Q: What does transition-state theory on optB88-vdW//r2SCAN+rVV10 give for the reaction NH2* + aniline → NHPh* + NH3 on α-cristobalite SiO2(101) with 4.9 NH2 per nm² (1.63 nm² cell, gas at 10 Pa) (remark: r2SCAN+rVV10 missed its lab check on sticking probabilities; the slab has a lower form; the surface is metastable, as it has a lower form)?
A: The log10 of the net rate per site in s⁻¹, ignoring competing reactions (150 °C) is -9.4, the log10 of the net rate per site in s⁻¹, ignoring competing reactions (250 °C) is -7.8, the log10 of the net rate per site in s⁻¹, ignoring competing reactions (350 °C) is -6.7 and the log10 of the net rate per site in s⁻¹, ignoring competing reactions (450 °C) is -5.9.